DFT results

Formula	Space group	Case	Method	Remark	Calculated minimum direct band gap [eV]
GaCu2AsSe4	I-42m, tetragonal	-	BEEF-vdW	doubtful: the gap is so narrow that the bands may be crossed or inverted	0.530
HgCd2Te3	-	(010) slab, about 14 Å thick ({110} on the underlying cubic axes), with Se for the outermost Te	HISS	-	1.717